RPBE//r2SCAN+rVV10 run on α-cristobalite SiO2(101) with a single-silanol surface concentration of 4.9 × 10¹⁴ cm⁻², reaction O-AlMe2* + H2O2 → O-AlMe(OOH)* + CH4 (co-reactant's ligand exchange; following O-H* + AlMe3 → O-AlMe2* + CH4; the grafted Al is bonded to one O and one OH of the surface), 1.63 nm² supercell (remark: r2SCAN+rVV10 missed its lab check on barriers) finished: barrier height ΔE‡ referenced to the adsorbed reactant state = 0.77 eV, E(TS) − E(separated reactants) = 0.44 eV, E(TS) − E(adsorbed products) = 1.38 eV